First-principles data

CaPt3Al2 in No. 191
functional: DFT-HSE06
elastic constant C44: 70.72 GPa
Poisson's ratio (Hill average): 0.269
longitudinal speed of sound in a polycrystal: 4.833 km/s
transverse speed of sound in a polycrystal: 2.718 km/s
elastic Debye temperature: 345.9 K

K4H3F(100) surface in No. 139, 8.2 Å film
functional: DFT-r2SCAN
electron affinity: 0.39 eV

WPt2Ni2(001) surface in No. 12, 8.6 Å film
functional: DFT-PBEsol
work function: 5.02 eV

Zr2TaFe, film, in (110) orientation,, about 9 Å thick, with Mn for the outermost Fe
functional: DFT-r2SCAN
work function: 4.01 eV